First-principles data

monoclinic HfO2, (Cu_i + Zr_Hf) complex, q = 0, S = 1/2, approximately C1 symmetry by PBEsol on HSE06 geometries (remark: this charge is never the stable one) => total copper spin population 0.24 electrons, total hafnium spin population 0.20 electrons, total oxygen spin population 0.36 electrons, total zirconium spin population 0.20 electrons
rutile GeO2 (P42/mnm), Cu on Ge's site, charge +1, spin 2, about C2v symmetry by r2SCAN on HSE06 geometries (remark: not a gapped ground state in this method) => total copper spin population 1.07 electrons, total germanium spin population -0.06 electrons, total oxygen spin population 2.99 electrons